{"formula": "Si vacancy near the interface of SiO2 on 4H-SiC(11-20)", "case": "4H-SiC region, 6.8 Å from interface no. 2, 4 C in the site's first coordination shell", "xc": "HSE06 hybrid DFT", "remark": "one site in one model; this method missed its lab check", "transition level above valence band of 4H-SiC (-1/-2) [eV]": 2.43, "transition level below conduction band of 4H-SiC (-1/-2) [eV]": 0.70, "transition level above valence band of amorphous SiO2 (-1/-2) [eV]": 4.57, "transition level below conduction band of amorphous SiO2 (-1/-2) [eV]": 2.91, "transition level above valence band of 4H-SiC (-2/-3) [eV]": 2.74, "transition level below conduction band of 4H-SiC (-2/-3) [eV]": 0.39}